First-principles data

Compound & Symmetry & Functional & Result \\
\hline
In$_{4}$SiO$_{4}$ & I4$_{1}$/a & DFT (r2SCAN) & E$_{f}$ -1.55 eV per atom \\
Mg5PdAl3 & P-62m & DFT (r2SCAN) & volumetric mass density 2.99 g cm⁻³; energy above the convex hull of competing phases 141 meV atom⁻¹; cohesive energy (E$_{coh}$) 2.73 eV per atom; Fermi-level density of states 0.40 per eV per atom \\
InSn$_{2}$I$_{5}$ & I4/mcm & DFT (r2SCAN) & E$_{f}$ -0.51 eV per atom \\
TiP & P63/mmc & DFT (PBEsol) & volume per atom 15.3 A^3/atom \\